First-principles data

HSE06+BSE gives Ca2Hf7O16 (R-3) a binding energy of the first direct exciton of 0.528 eV and a refractive index at λ = 589 nm from the Bethe–Salpeter equation of 2.099.